We ran r2SCAN on the MgSi$_{10}$C$_{10}$(01-12) surface (R3m, no. 160) (remark: may be polar) and found that its surface energy is 3.36 J/m2.
We ran r2SCAN, for the best-conducting or the mean polarisation on LaYB$_4$C$_4$ (P4/mbm, no. 127) and found that its energy of the lowest plasmon for the best-conducting or the mean polarisation is 1.59 eV.
When CsCuO (Cmcm) (temperature: 300) is calculated with Boltzmann equation in the hybrid HSE06, the mean width of the phonons, as a share of their frequency, at 300 K by the Boltzmann equation in HSE06 is 9.65 %.
When Y3As2Se (Immm) is calculated with r2SCAN, from the Fermi surface, the mean plasma frequency is 4.14 eV.
We ran G₀W₀@r2SCAN on Ga$_2$GeTe (Pmc2$_1$, no. 26) (start: r²SCAN, carriers: holes) and found that its hole mass by G0W0, in the lightest direction is 0.23 mₑ, its hole mass by G0W0, in the heaviest direction is 0.84 mₑ, its assured density-of-states mass of the holes by G0W0 is 0.33 mₑ, its complexity factor of the holes by G0W0 is 1.1 and its assured complexity factor of the holes by G0W0 is 1.1.
When TiMnFeBe (F-43m, no. 216) is calculated with r2SCAN, the net magnetic moment is 0.75 μB/atom.
We ran r2SCAN, intrinsic part, bands filled at 300 K on Ta2Se (P4/mmm) and found that its spin Hall conductivity in r2SCAN is -482 ħ/e S/cm and its spin Hall conductivity in r2SCAN with the spin along its own flow is 713 ħ/e S/cm.
We ran r2SCAN on Mg$_2$ZnGa (I4/mcm, no. 140) and found that its net magnetic moment is 0.00 μB/atom.